CuZnScSe3 (Cm) was studied in r2SCAN, where its ⟨dNN⟩ (Sc site, 4-fold coordination) equals 2.583 angstrom.
Sc2AlN3 (Cm) was studied in PBEsol, where its ⟨dNN⟩ (Sc site, 4-fold coordination) equals 2.105 angstrom.
Within HSE06, Li2Sc2SiS6 (Cc) is found to have a ⟨dNN⟩ (Sc site, 4-fold coordination) of 2.514 angstrom.
ScB3N4 (Cm) was studied in r2SCAN, where its ⟨dNN⟩ (Sc site, 4-fold coordination) equals 2.113 angstrom.
Within r2SCAN, MgSc2Se2S2 (C2) is found to have a ⟨dNN⟩ (Sc site, 4-fold coordination) of 2.514 angstrom.